Calculated properties

Within DFT (r2SCAN), MgAu3 (space group I4/mmm) is found to have an enthalpy of formation of -0.40 eV atom⁻¹.
ZrTiAl6 (space group P4/mmm) was studied in DFT (r2SCAN), where its magnetic moment per atom equals 0.00 μB per atom.
Within DFT (r2SCAN), scandium(III) selenide (space group Fddd) is found to have a volume per atom of 24.2 A^3/atom.
Within r2SCAN+rVV10, Hg5Cd5Te2S8 (space group Pmc21) is found to have an enthalpy of formation of -0.47 eV atom⁻¹.